Simulation summary

PBEsol on HSE06 geometries run on MgO (space group Fm-3m, cubic), Ti_Mg-V_Mg, charge -1, spin 1/2, about Cs symmetry finished: net unpaired spin on all magnesium atoms combined = 0.03 electrons, net unpaired spin on all oxygen atoms combined = 0.12 electrons, net unpaired spin on all titanium atoms combined = 0.85 electrons